Simulation summary

low-cristobalite SiO₂ (101) facet carrying trimethylsilyloxy groups at 2.4/nm² and OH at 2.4/nm², Cl atom (in Cl2OS; bonded to S; Cl-S 2.06 Å) of reacted SOCl2 (turned into CH3Cl2OS (with CH3 from the slab, on Si)), 0.61 nm⁻² coverage / r²SCAN ΔSCF on r²SCAN+rVV10 geometries (remark: not checked against measurements; one of several forms of this termination; other products may be lower) / ΔBE_initial(Cl 2p3/2) vs. Cl bonded to S in SOCl₂(g): -0.47 eV
adsorbate-free Al(111), Cl atom (in Cl5Si2; bonded to Si; one of 4 alike) of reacted Si2Cl6 (split into Cl5Si2 (on Al) and Cl (on Al)), 0.91 nm⁻² coverage / r²SCAN ΔSCF on r²SCAN+rVV10 geometries (remark: not checked against measurements; other products may be lower) / Cl 2p3/2 BE shift, initial-state part (adsorbate-free surface WF added, reference: Cl bonded to Si in gas-phase Si₂Cl₆): -0.95 eV
Ir(111)-(2×2)-O (θ = 1/4, fcc sites), Cl atom (bonded to Si) of intact adsorbed SiMe2Cl2, 0.98 nm⁻² coverage / r²SCAN ΔSCF on r²SCAN+rVV10 geometries (remark: not checked against measurements; at best metastable, as a reacted form is lower) / initial-state part of the Cl 2p3/2 shift (relative to Cl bonded to Si in gaseous SiMe2Cl2, after adding the adsorbate-free surface's work function): 0.94 eV